| compound | system | theory | remark | result |
|---|---|---|---|---|
| dissociation step *CH<sub>3</sub>C(O)<sub>2</sub>CHC(CH<sub>3</sub>)O → *CH<sub>3</sub>C(CH)O + *CH<sub>3</sub>C(O)O on the (111) facet of Pt | - | harmonic transition-state theory on r²SCAN+rVV10//rev-vdW-DF2 | the same calculation in rev-vdW-DF2 missed its lab check on barriers | log10 of the forward rate constant in s⁻¹ (200 °C) 11.5; log10 of the forward rate constant in s⁻¹ (300 °C) 11.8; log10 of the forward rate constant in s⁻¹ (400 °C) 12.0; log10 of the backward rate constant in s⁻¹ (300 °C, per site at unit coverages) -3.8 |
| reaction Hf(CH3O)(MeCp)2(NH2)* → Hf(CH3O)(MeCp)2(NH)* + H* on Hf/N-terminated HfN(100) | - | harmonic transition-state theory on optB88-vdW//rev-vdW-DF2 | the same calculation in rev-vdW-DF2 missed its lab check on barriers | log10 of the forward rate constant in s⁻¹ (200 °C) 0.0; log10 of the forward rate constant in s⁻¹ (300 °C) 2.2; log10 of the forward rate constant in s⁻¹ (400 °C) 3.8; log10 of the backward rate constant in s⁻¹ (300 °C, per site at unit coverages) -0.7 |
| cleavage of hydrogen from surface-bound CH<sub>3</sub>NH<sub>2</sub>, with CH<sub>2</sub>NH<sub>2</sub> and H both staying adsorbed, on Mo<sub>5</sub>Si<sub>3</sub>(110) terminated by silicon | - | harmonic transition-state theory on RPBE//rev-vdW-DF2 | - | log10 of the forward rate constant in s⁻¹ (200 °C) 1.7; log10 of the forward rate constant in s⁻¹ (300 °C) 3.5; log10 of the forward rate constant in s⁻¹ (400 °C) 4.8; log10 of the backward rate constant in s⁻¹ (300 °C, per site at unit coverages) 3.1; log10 of the reaction probability per collision from the gas (300 °C) -10.3 |
| reaction Co(iPr-amd)2* → Co(CH3CH(CH2)NC(CH3)NCH(CH3)CH3)(iPr-amd)* + H* on Co/Si-terminated CoSi(100) precovered with 3.8 I per nm² | 1.56 nm² cell, iPr-amd: N,N'-diisopropylacetamidinate | harmonic transition-state theory on r²SCAN+rVV10//rev-vdW-DF2 | the same calculation in rev-vdW-DF2 missed its lab check on clean surfaces' barriers; the energy of spin polarization is rev-vdW-DF2's; the barrier may be too high, as the path starts above the reactants' lowest state; the search may have missed a lower arrangement of the layer; the slab's lower magnetic state isn't used; may be too fast, as any rise to the separated fragments isn't counted; may be off by tenths of an eV, from the treatment of spin; may be bound too weakly, as this method favours another spin | log10 of the forward rate constant in s⁻¹ (200 °C) 6.0; log10 of the forward rate constant in s⁻¹ (300 °C) 7.1; log10 of the forward rate constant in s⁻¹ (400 °C) 7.8 |
| reaction Ru(CH2CHCHCH2)(PhEt)* → Ru(CH2CHCHCH2)* + PhEt* on Ru(0001) precovered with 3.8 NH per nm² | 1.59 nm² cell, PhEt: ethylbenzene | harmonic transition-state theory on RPBE//rev-vdW-DF2 | a bond is so stretched that an adsorbate may be little more than its pieces; may be too fast, as any rise to the separated fragments isn't counted; the reactant is unbound in this method, so this means little | log10 of the forward rate constant in s⁻¹ (200 °C) 7.2; log10 of the forward rate constant in s⁻¹ (300 °C) 8.1; log10 of the forward rate constant in s⁻¹ (400 °C) 8.7 |
| NH<sub>3</sub>(ads) → NH<sub>2</sub>(ads) + H(ads) on Mo(321) at a C<sub>6</sub>H<sub>6</sub> precoverage of 1.2 nm⁻² | simulation cell of 1.67 nm² in the surface plane | harmonic transition-state theory on r²SCAN+rVV10//rev-vdW-DF2 | the same calculation in rev-vdW-DF2 missed its lab check on clean surfaces' barriers | log10 of the forward rate constant in s⁻¹ (200 °C) 7.8; log10 of the forward rate constant in s⁻¹ (300 °C) 8.6; log10 of the forward rate constant in s⁻¹ (400 °C) 9.1; log10 of the backward rate constant in s⁻¹ (300 °C, per site at unit coverages) -5.6 |
| HCOOH(ads) → CHOH(ads) + O(ads) on Ir(211) at a CO precoverage of 9.1 nm⁻² | simulation cell of 1.09 nm² in the surface plane | harmonic transition-state theory on RPBE//rev-vdW-DF2 | the barrier may be too high, as the path starts above the reactants' lowest state; the reactant is unbound in this method, so this means little | log10 of the forward rate constant in s⁻¹ (200 °C) -6.1; log10 of the forward rate constant in s⁻¹ (300 °C) -2.9; log10 of the forward rate constant in s⁻¹ (400 °C) -0.6 |
| CH<sub>3</sub>NHC* → CH<sub>2</sub>NHC* + H* on Co/Si-terminated CoSi<sub>2</sub>(110) | - | harmonic transition-state theory on r²SCAN+rVV10//rev-vdW-DF2 | the same calculation in rev-vdW-DF2 missed its lab check on barriers | log10 of the forward rate constant in s⁻¹ (200 °C) -0.4; log10 of the forward rate constant in s⁻¹ (300 °C) 1.8; log10 of the forward rate constant in s⁻¹ (400 °C) 3.3; log10 of the backward rate constant in s⁻¹ (300 °C, per site at unit coverages) 3.4 |
| reaction Co(CH3CH(CH3)NCHCHNC(CH3)CH3)(iPr-dad)* → Co(iPr-dad)* + CH3CH(CH3)NCHCHNC(CH3)CH3* on Al/Co-terminated CoAl(110) | iPr-dad: 1,4-diisopropyl-1,4-diazabutadiene | harmonic transition-state theory on rev-vdW-DF2 | this method missed its lab check on barriers; the program warned about an electronic state; the barrier may be far too high, as the path may not begin at the reactant's lowest pose | log10 of the forward rate constant in s⁻¹ (200 °C) 1.9; log10 of the forward rate constant in s⁻¹ (300 °C) 3.9; log10 of the forward rate constant in s⁻¹ (400 °C) 5.3 |
| Si<sub>2</sub>H<sub>6</sub>* → 2 SiH<sub>3</sub>* over Cl-covered, Si-terminated NiSi<sub>2</sub>(111) at an Cl density of 9.5 nm⁻² | simulation cell of 1.15 nm² in the surface plane | harmonic transition-state theory on optB88-vdW//rev-vdW-DF2 | the same calculation in rev-vdW-DF2 missed its lab check on clean surfaces' barriers; the surface itself rearranges; the layer rearranges into a higher form than its reference, and a lower one may exist; no saddle, and the path may rise further | log10 of the forward rate constant in s⁻¹ (200 °C) -23.4; log10 of the forward rate constant in s⁻¹ (300 °C) -17.0; log10 of the forward rate constant in s⁻¹ (400 °C) -12.5; log10 of the backward rate constant in s⁻¹ (300 °C, per site at unit coverages) -5.3; log10 of the reaction probability per collision from the gas (300 °C, if the layer doesn't block it) -28.8 |
| ALD surface step Ru(CH<sub>2</sub>C(CH)CH<sub>2</sub>)* → Ru* + CH<sub>2</sub>C(CH)CH<sub>2</sub>* on the Al/Ru-terminated RuAl(110) slab | - | harmonic transition-state theory on r²SCAN+rVV10//rev-vdW-DF2 | the same calculation in rev-vdW-DF2 missed its lab check on barriers; the barrier may be far too high, as the path may not begin at the reactant's lowest pose; the slab's lower magnetic state isn't used | log10 of the forward rate constant in s⁻¹ (200 °C) 1.0; log10 of the forward rate constant in s⁻¹ (300 °C) 3.0; log10 of the forward rate constant in s⁻¹ (400 °C) 4.5; log10 of the backward rate constant in s⁻¹ (300 °C, per site at unit coverages) 7.8 |
| reaction Cu(cod)* → Cu* + cod* on Al/Cu-terminated η2-CuAl(001) (axes b < c < a) | cod: 1,5-cyclooctadiene | harmonic transition-state theory on rev-vdW-DF2 | this method missed its lab check on barriers | log10 of the forward rate constant in s⁻¹ (200 °C) 3.1; log10 of the forward rate constant in s⁻¹ (300 °C) 4.8; log10 of the forward rate constant in s⁻¹ (400 °C) 6.1; log10 of the backward rate constant in s⁻¹ (300 °C, per site at unit coverages) 5.9 |
| CH<sub>2</sub>NH<sub>2</sub>* → CH<sub>2</sub>* + NH<sub>2</sub>* on Si/Ti-terminated Ti<sub>5</sub>Si<sub>3</sub>(0001) | - | harmonic transition-state theory on RPBE//rev-vdW-DF2 | the program warned about an electronic state | log10 of the forward rate constant in s⁻¹ (200 °C) 6.9; log10 of the forward rate constant in s⁻¹ (300 °C) 8.1; log10 of the forward rate constant in s⁻¹ (400 °C) 8.9; log10 of the backward rate constant in s⁻¹ (300 °C, per site at unit coverages) 0.6 |
| reaction Zr(Cp)* + H* → Zr* + CpH* on Al-terminated D023-ZrAl3(110) | - | harmonic transition-state theory on RPBE//rev-vdW-DF2 | a lower minimum lies just before the saddle; only an estimate, as no saddle converged | log10 of the forward rate constant in s⁻¹ (200 °C, per site at unit coverages) -25.7; log10 of the forward rate constant in s⁻¹ (300 °C, per site at unit coverages) -18.9; log10 of the forward rate constant in s⁻¹ (400 °C, per site at unit coverages) -14.1 |
| the reaction Ta(CH3O)5* + H* → Ta(CH3O)4* + CH3OH* on N-terminated ε-TaN(10-11) | - | harmonic transition-state theory on RPBE//rev-vdW-DF2 | the saddle is only one stage's, and another may be higher; DFT didn't follow the whole path | log10 of the forward rate constant in s⁻¹ (200 °C, per site at unit coverages) -5.5; log10 of the forward rate constant in s⁻¹ (300 °C, per site at unit coverages) -2.1; log10 of the forward rate constant in s⁻¹ (400 °C, per site at unit coverages) 0.3; log10 of the backward rate constant in s⁻¹ (300 °C, per site at unit coverages) 1.3 |
| the reaction ScCl3* → ScCl2* + Cl* on Al/Sc-terminated Al3Sc(111) precovered with 3.4 CH3CH(CH2)CH3 per nm² | 1.16 nm² cell | harmonic transition-state theory on RPBE//rev-vdW-DF2 | the layer rearranges into a higher form than its reference, and a lower one may exist; the saddle has no imaginary mode on a rigid slab; may be too fast, as any rise to the separated fragments isn't counted; the reactant is unbound in this method, so this means little | log10 of the forward rate constant in s⁻¹ (200 °C) 10.6; log10 of the forward rate constant in s⁻¹ (300 °C) 11.0; log10 of the forward rate constant in s⁻¹ (400 °C) 11.2 |